DFT results

When the EuI2 (001) surface (space group Pnma) (8.2 Å thick) is calculated with HISS, the calculated band gap is 3.16 eV.

We ran HSE06 on a neutral germanium vacancy defect (next to 1 C) in SnGe2C (space group P-6m2) (simulation box of 32 atoms) (remark: doubtful: the moment doesn't fit the electron count, so bands are partly filled on this k-mesh) and found that its calculated gap between filled and empty levels is 0.000 eV, its net spin moment of the cell is 1 μB and its largest spin moment on one atom is 0.379 μB.

We ran r2SCAN on K2Al2Se3S (space group P1) and found that its calculated band gap is 3.49 eV.

We ran HSE06 on the VAl5 (10-10) surface (space group P6322) (8.4 Å thick) and found that its work function is 3.94 eV.

We ran PBEsol on Ag2FeGeSe4 (space group Pmn21) and found that its lattice constant a is 7.881 Å, its lattice constant b is 7.185 Å and its lattice constant c is 6.704 Å.

When a substitutional molybdenum impurity at the silicon site (site 3 of 3) in 6H-SiC (1 out of 24) is calculated with PBEsol+DMFT, the largest lasting moment of a d shell in the paramagnet is 1.621 μB and the largest instantaneous moment of a d shell is 2.201 μB.

When a neutral germanium vacancy defect in CrRuFeGe (space group R3m) (simulation box of 32 atoms) is calculated with BEEF-vdW (remark: doubtful), the net spin moment of the cell is 0.284 μB and the largest spin moment on one atom is 2.066 μB.

We ran r2SCAN on the Ba2InTe4 (001) surface (space group P21/m) (9.3 Å thick) and found that its mean distance to the nearest neighbour is 2.970 Å, its distance between the film's outermost nuclei is 7.583 Å and its shortest distance between two atoms is 2.754 Å.

When the Nb3Au (110) surface (space group P4/mmm) (7.1 Å thick) is calculated with HISS, the work function is 4.43 eV.

When the (11-20) surface of SrCaNiZn (space group R3m) (6.3 Å film) is calculated with HISS, the work function is 2.99 eV.

We ran MS1 on SrCu2SiS4 (space group I-42m) and found that its calculated widest gap near the Fermi level is 1.672 eV and its calculated gap between filled and empty levels is 1.672 eV. In experiments on SrCu2SiS4 (trigonal), the band gap is 3.04 eV.

When the (100) surface of Au2Ag3Zn6 (space group C2/m) (12.5 Å film) is calculated with GAM, the density of states within about 0.2 eV of the Fermi level is 0.287 states/eV per atom.